Calculated properties

r2SCAN run on 4H-SiC channel with an a-BeO dielectric (remark: a learned potential made the glass) finished: gate dielectric density = 2.383 g/cm³, optical dielectric constant of the insulator = 2.650
r2SCAN run on 3C-SiC channel with an a-Hf0.9La0.1O1.67N0.19 dielectric (remark: a learned potential made the glass; this method failed its lab check) finished: gate dielectric density = 8.786 g/cm³, optical dielectric constant of the insulator = 4.426
r2SCAN run on amorphous Hf0.6Si0.4O1.45N0.36 on GaN (remark: a learned potential made the glass) finished: gate dielectric density = 6.475 g/cm³, optical dielectric constant of the insulator = 3.710
r2SCAN run on GaN channel with an a-Ge0.6Al0.4O1.8 dielectric (remark: a learned potential made the glass) finished: gate dielectric density = 3.219 g/cm³, optical dielectric constant of the insulator = 2.498
r2SCAN run on amorphous Dy0.7Hf0.3O1.65 on GaN (remark: a learned potential made the glass) finished: gate dielectric density = 8.387 g/cm³, optical dielectric constant of the insulator = 3.843
r2SCAN run on GaN channel with an a-Zr0.9Er0.1O1.67N0.19 dielectric (remark: a learned potential made the glass) finished: gate dielectric density = 5.782 g/cm³, optical dielectric constant of the insulator = 4.785
r2SCAN run on GaN channel with an a-Si0.7B0.3O1.85 dielectric (remark: a learned potential made the glass) finished: gate dielectric density = 2.131 g/cm³, optical dielectric constant of the insulator = 2.112
r2SCAN run on amorphous Si0.6La0.4O1.8 on Si (remark: a learned potential made the glass; this method failed its lab check) finished: gate dielectric density = 4.076 g/cm³, optical dielectric constant of the insulator = 2.962
r2SCAN run on amorphous Ta0.9Al0.1O2.4 on 4H-SiC (remark: a learned potential made the glass) finished: gate dielectric density = 6.533 g/cm³, optical dielectric constant of the insulator = 3.785
r2SCAN run on amorphous Si0.7Zr0.3O2 on 4H-SiC (remark: a learned potential made the glass) finished: gate dielectric density = 2.932 g/cm³, optical dielectric constant of the insulator = 2.623
r2SCAN run on amorphous Ba0.6Ti0.4O1.4 on 4H-SiC (remark: a learned potential made the glass) finished: gate dielectric density = 4.466 g/cm³, optical dielectric constant of the insulator = 3.382
r2SCAN run on amorphous Ta0.6Si0.4O2.3 on In2AsP (remark: a learned potential made the glass; this method failed its lab check) finished: gate dielectric density = 5.042 g/cm³, optical dielectric constant of the insulator = 3.119